{"formula": "MnIr2", "sg": "Cmmm", "xc": "DFT-PBEsol", "net spin moment [μ_B/atom]": 0.62}
{"formula": "SrPd2GaP", "sg": "I4mm", "xc": "r²SCAN-L", "volume [Å^3/atom]": 19.0}
{"formula": "CuY2S3", "sg": "P-3m1", "xc": "TM", "volume [Å^3/atom]": 19.3}
{"formula": "CsRbLa2O4", "sg": "P-6m2", "case": "under biaxial strain of +3% in the (0001) plane, other dimensions fixed", "xc": "DFT-HSE06", "theoretical band-gap energy [eV]": 4.42}
{"formula": "AgCuSb", "sg": "F-43m", "xc": "DFT-HSE06", "bulk modulus B [GPa]": 81}
{"formula": "Cu2CdSnSeTe3", "sg": "Cm", "case": "-3% strain applied along the [010] axis", "xc": "DFT-r2SCAN", "N(E) within ~0.2 eV of E_F [states/eV per atom]": 0.033, "strain-induced change in total energy [meV atom⁻¹]": 5.008, "σ_uniaxial (tensile > 0) [GPa]": -1.861}
{"formula": "BaSr2ZrAl2O9", "sg": "P-3m1", "case": "-0.5% biaxial strain parallel to (0001)", "xc": "MS1", "N(E) within ~0.4 eV of E_F [states/eV per atom]": 0.598}
{"formula": "InSBr", "sg": "P3m1", "xc": "DFT (LDA)", "remark": "doubtful: it includes the strain energy of another functional's geometry", "E_form [eV/atom]": -0.88}
{"formula": "Mn2CoZn", "sg": "P4mm", "case": "-0.75% biaxial strain parallel to (100)", "xc": "DFT-r2SCAN", "net spin moment [μ_B/atom]": 2.19}
{"formula": "Rb2CaCl2I2", "sg": "I4/mmm", "xc": "TASK", "theoretical E_g (direct) [eV]": 6.051}
{"formula": "FeCo4Mn", "sg": "P3m1", "xc": "DFT-PBEsol", "net spin moment [μ_B/atom]": 0.89}
{"formula": "Cs2PuBr6", "sg": "P-3m1", "xc": "PET-OMat-S (machine-learned potential)", "bulk modulus B [GPa]": 7}
{"formula": "Ga2AlInAs3Sb", "sg": "Cm", "case": "+2% biaxial strain in the (100) plane, other dimensions held", "xc": "DFT-r2SCAN", "strain-induced change in total energy [meV atom⁻¹]": 9.726, "half-trace of the in-plane stress tensor (compression negative) [GPa]": 2.903}
{"formula": "KMg4P3", "sg": "P4/mmm", "xc": "PET-MAD-S 1.6+D3(BJ) (machine-learned potential)", "lowest optical-branch frequency at the BZ center (negative for an imaginary mode) [1/cm]": 57.16}
{"formula": "YPd2Ag4", "sg": "I4/mmm", "xc": "DFT-r2SCAN", "N(E) within ~0.2 eV of E_F [states/eV per atom]": 0.404}
{"formula": "wurtzite BP", "case": "-1.6% strain applied along the [0001] axis", "xc": "CAM-B3LYP", "theoretical band-gap energy [eV]": 4.72, "experiment": "unstrained BP (adamantine, F-43m): band gap 2.0 eV (300 K)"}
{"formula": "Pt4Zn3Al", "sg": "I4/mmm", "xc": "DFT-HSE06", "bulk modulus B [GPa]": 191}
{"formula": "In3AsS2", "sg": "Immm", "xc": "DFT-r2SCAN", "remark": "without LO-TO splitting", "highest optical phonon frequency at Γ [1/cm]": 212}
{"formula": "RbLiWO4", "sg": "I-4", "case": "-3.6% uniaxial strain along [001], other dimensions held", "xc": "mTASK", "theoretical E_g (direct) [eV]": 6.912}
{"formula": "MoCoNi2Al2", "sg": "I4/mmm", "xc": "SevenNet-l3i5 (machine-learned potential)", "S-wave velocity of the polycrystalline material [km s⁻¹]": 2.991, "Θ_D (elastic) [K]": 430.9}
{"formula": "ordered CuIn0.5Ga0.5", "sg": "P4/mmm", "xc": "DFT-HSE06", "volume [Å^3/atom]": 15.9}
{"formula": "Ca2SeTe", "sg": "P-6m2", "xc": "DFT-HSE06", "remark": "without LO-TO splitting", "highest optical phonon frequency at Γ [1/cm]": 218}
{"formula": "MgVO3", "sg": "Cmcm", "xc": "HSE06+BSE", "E_b (lowest direct exciton) [eV]": 3.324, "lowest dipole-allowed exciton energy [eV]": 2.856}
{"formula": "HfSi2S6", "sg": "P-31m", "xc": "rev-vdW-DF2", "E_form [eV/atom]": -0.94}